We ran r²SCAN on ScZr2Ga9 (P4/mmm) and found that its rigidity modulus is 36.4 GPa, its modulus of elasticity is 97.1 GPa, its Poisson's ratio is 0.33, its crystallographic density Dx is 6.95 g/cm3, its bulk modulus is 97.2 GPa and its universal anisotropy index A^U is 0.03. We ran r²SCAN on Pd₅Cu₂Ag (I4/mmm, No. 139) and found that its rigidity modulus is 53.5 GPa, its modulus of elasticity is 145 GPa, its Poisson's ratio is 0.36, its crystallographic density Dx is 11.1 g/cm3, its bulk modulus is 168 GPa and its universal anisotropy index A^U is 1.2. When Ti₆ZnGa (P4/mmm, No. 123) is calculated with r²SCAN, the rigidity modulus is 63.8 GPa, the modulus of elasticity is 161 GPa, the Poisson's ratio is 0.26, the crystallographic density Dx is 5.42 g/cm3, the bulk modulus is 111 GPa and the universal anisotropy index A^U is 0.51. When Sc₄PtCu₂Al (R-3m, No. 166) is calculated with r²SCAN, the rigidity modulus is 42.8 GPa, the modulus of elasticity is 113 GPa, the Poisson's ratio is 0.32, the crystallographic density Dx is 6.17 g/cm3, the bulk modulus is 102 GPa and the universal anisotropy index A^U is 0.60. When Rb₂Na₄P₆O₁₈·6H₂O (P-1, No. 2) is calculated with r²SCAN, the rigidity modulus is 13.7 GPa, the modulus of elasticity is 35.2 GPa, the Poisson's ratio is 0.28, the crystallographic density Dx is 2.49 g/cm3, the bulk modulus is 25.8 GPa and the universal anisotropy index A^U is 1.1. When Ti₃Cu₂O (P4₁32, No. 213) is calculated with r²SCAN, the rigidity modulus is 90.5 GPa, the modulus of elasticity is 229 GPa, the Poisson's ratio is 0.27, the crystallographic density Dx is 6.32 g/cm3, the bulk modulus is 164 GPa and the universal anisotropy index A^U is 0.17. When Zn₂FeIrO₆ (P2₁/c, No. 14) is calculated with r2SCAN+U, the rigidity modulus is 80.7 GPa, the modulus of elasticity is 214 GPa, the Poisson's ratio is 0.32, the crystallographic density Dx is 7.79 g/cm3, the bulk modulus is 201 GPa and the universal anisotropy index A^U is 0.14. When C₁₆H₈Ag₂F₆N₂O₄ (C2/c, No. 15) is calculated with r2SCAN+rVV10, the rigidity modulus is 6.0 GPa, the modulus of elasticity is 16.2 GPa, the Poisson's ratio is 0.35, the crystallographic density Dx is 2.53 g/cm3, the bulk modulus is 16.8 GPa and the universal anisotropy index A^U is 2.0. We ran r²SCAN on Zn₂TiON₂ (Cmc2₁, No. 36) and found that its rigidity modulus is 50.9 GPa, its modulus of elasticity is 135 GPa, its Poisson's ratio is 0.33, its crystallographic density Dx is 5.09 g/cm3, its bulk modulus is 129 GPa and its universal anisotropy index A^U is 0.15. We ran r²SCAN on Ba₇Bi(BO₃)₆ (R-3, No. 148) and found that its rigidity modulus is 28.0 GPa, its modulus of elasticity is 73.1 GPa, its Poisson's ratio is 0.31, its crystallographic density Dx is 5.17 g/cm3, its bulk modulus is 60.1 GPa and its universal anisotropy index A^U is 0.46. When Si₂As₂O₇ (P-1, No. 2) is calculated with r2SCAN+rVV10, the rigidity modulus is 12.1 GPa, the modulus of elasticity is 29.9 GPa, the Poisson's ratio is 0.24, the crystallographic density Dx is 3.36 g/cm3, the bulk modulus is 12.4 GPa and the universal anisotropy index A^U is 5.3. When Ni2PtSi2 (P4/mbm) is calculated with r²SCAN, the rigidity modulus is 61.7 GPa, the modulus of elasticity is 169 GPa, the Poisson's ratio is 0.37, the crystallographic density Dx is 10.1 g/cm3, the bulk modulus is 205 GPa and the universal anisotropy index A^U is 0.70. When Y₂Rh₃AuGe₄ (P-4m2, No. 115) is calculated with r²SCAN, the rigidity modulus is 20.6 GPa, the modulus of elasticity is 58.9 GPa, the Poisson's ratio is 0.43, the crystallographic density Dx is 8.96 g/cm3, the bulk modulus is 139 GPa and the universal anisotropy index A^U is 18. We ran r²SCAN on KNd(SO₄)₂·H₂O (P2₁/c, No. 14) and found that its rigidity modulus is 19.6 GPa, its modulus of elasticity is 50.1 GPa, its Poisson's ratio is 0.28, its crystallographic density Dx is 3.37 g/cm3, its bulk modulus is 33.1 GPa and its universal anisotropy index A^U is 1.2. We ran r2SCAN+rVV10 on Al₂Se₂S (I4₁md, No. 109) and found that its rigidity modulus is 15.2 GPa, its modulus of elasticity is 39.4 GPa, its Poisson's ratio is 0.29, its crystallographic density Dx is 3.02 g/cm3, its bulk modulus is 30.4 GPa and its universal anisotropy index A^U is 5.7. We ran r²SCAN on NbSbO₅ (C2/c, No. 15) and found that its rigidity modulus is 101 GPa, its modulus of elasticity is 259 GPa, its Poisson's ratio is 0.29, its crystallographic density Dx is 5.72 g/cm3, its bulk modulus is 198 GPa and its universal anisotropy index A^U is 2.2. When MnTi₅Se₁₀ (P-1, No. 2) is calculated with r²SCAN, the rigidity modulus is 31.4 GPa, the modulus of elasticity is 76.0 GPa, the Poisson's ratio is 0.21, the crystallographic density Dx is 5.16 g/cm3, the bulk modulus is 40.4 GPa and the universal anisotropy index A^U is 0.99. When Mg8IrSn2 (Immm) is calculated with r²SCAN, the rigidity modulus is 23.9 GPa, the modulus of elasticity is 62.3 GPa, the Poisson's ratio is 0.30, the crystallographic density Dx is 4.46 g/cm3, the bulk modulus is 52.5 GPa and the universal anisotropy index A^U is 1.4. When HfNi₄Sn (F-43m, No. 216) is calculated with r²SCAN, the rigidity modulus is 78.3 GPa, the modulus of elasticity is 206 GPa, the Poisson's ratio is 0.32, the crystallographic density Dx is 11 g/cm3, the bulk modulus is 188 GPa and the universal anisotropy index A^U is 0.20. We ran r2SCAN+rVV10 on Ba₂GaSbO (P2₁/m, No. 11) and found that its rigidity modulus is 20.8 GPa, its modulus of elasticity is 52.7 GPa, its Poisson's ratio is 0.27, its crystallographic density Dx is 5.36 g/cm3, its bulk modulus is 37.2 GPa and its universal anisotropy index A^U is 0.95. We ran r2SCAN+rVV10 on GaPSe3S (P1) and found that its rigidity modulus is 17.4 GPa, its modulus of elasticity is 42.8 GPa, its Poisson's ratio is 0.23, its crystallographic density Dx is 4.11 g/cm3, its bulk modulus is 25.1 GPa and its universal anisotropy index A^U is 2.7. We ran r2SCAN+rVV10 on CdSnAsP (R3m, No. 160) and found that its rigidity modulus is 23.2 GPa, its modulus of elasticity is 61.4 GPa, its Poisson's ratio is 0.32, its crystallographic density Dx is 5.23 g/cm3, its bulk modulus is 57.3 GPa and its universal anisotropy index A^U is 0.81. When Rb₂AgAsS₄ (P-1, No. 2) is calculated with r2SCAN+rVV10, the rigidity modulus is 9.3 GPa, the modulus of elasticity is 24.4 GPa, the Poisson's ratio is 0.31, the crystallographic density Dx is 3.65 g/cm3, the bulk modulus is 20.4 GPa and the universal anisotropy index A^U is 1.6. When Sc₆NiSn₂ (P-62m, No. 189) is calculated with r²SCAN, the rigidity modulus is 42.6 GPa, the modulus of elasticity is 108 GPa, the Poisson's ratio is 0.27, the crystallographic density Dx is 4.74 g/cm3, the bulk modulus is 76.2 GPa and the universal anisotropy index A^U is 0.66.